Calculated properties

Q: What does PBEsol on HSE06 geometries give for C at the N position neighboring O at the N position in c-boron nitride (charge +1, spin 1/2, about C1 symmetry, nucleus: B with 1 C at 1.53 Å, 2 N at 1.53 to 1.54 Å and 1 O at 1.67 Å, 1.53 Å from the atom with the most spin)?
A: The isotropic hyperfine parameter a for ¹¹B is -9.38 MHz, the axial part b of the boron-11 hyperfine tensor (where A∥ = a + 2b) is 1.29 MHz, the ¹¹B nuclear quadrupole coupling eQV_zz/h is 2.91 MHz and the N↑ − N↓ in the atom's Voronoi cell is 0.004 electrons.